| Formula | Case | Method | Remark | Free energy of the pre-reaction complex with respect to the isolated reactants at 25 °C [kJ/mol] | Activation free energy from the separated reactants to the first transition state (Si–O bond formation) at 25 °C [kJ/mol] | ΔG(separated reactants → intermediate adduct) at 25 °C [kJ/mol] | ΔG‡(TS2) with respect to the separated reactants for Si–C scission with H transfer at 25 °C [kJ/mol] | Gibbs energy ΔG of the post-reactive complex relative to the reactants at infinite separation (25 °C) [kJ/mol] |
|---|---|---|---|---|---|---|---|---|
| attack of OH⁻ on Si(OH)$_3$-CH(SiH$_3$)$_2$ (a cluster representing SiC or SiCO) with Si–C cleavage in water | 3 further explicit waters, etchant at 1 mol/L, associative path | ωB97M-V/SMD//B3LYP-D4 | this method missed its lab check | -11.3 | 45.1 | 19.9 | 63.8 | -88.6 |